Simulation summary

[r2SCAN+rVV10] (0001) slab in vacuum with 6 cation layers cleaved from bulk wurtzite GaN (space group P6_3mc), 2×2 cell, with 1 × (F⁻ added on the positive face and H⁺ added on the negative face) per 35 Å² cell (remark: not checked against measurements; the relaxation didn't fully converge; without spin, though a triplet is lower in r2SCAN+rVV10; includes the effect of the field from its faces' net charge; it may have no barrier to the lower form; only metastable): excess stress per surface in the direction of the 6.37 Å cell edge (positive values tensile) = -2.52 N/m, excess stress per surface transverse to the 6.37 Å cell edge (positive values tensile) = -2.58 N/m, excess shear stress abs(σ12) per slab surface (axis 1 along the 6.37 Å lattice vector) = 0.05 N/m